formula	space group	method	remark	energy relative to the R3̄m phase [meV/atom]
Bi2Se2Te	R3m	TM	doubtful: it includes the strain energy of another functional's geometry	-40.95